PBEsol ΔSCF on r²SCAN+rVV10 geometries gives a surface Hf atom (bonded to 6 O, and to Cl of the adsorbate; 3.3 Å below the adsorbate-free surface's top heavy atom) beside intact adsorbed SiMe3Cl on a-HfO2 with OH coverage of 6.7 nm⁻² (coverage 0.84 per nm²) (remark: its lab check passed, but had no case like this; one small patch, and a learned potential made the glass; less sure for a transition metal in a compound) a Hf 4f7/2 binding energy shift relative to the substrate peak of 0.24 eV.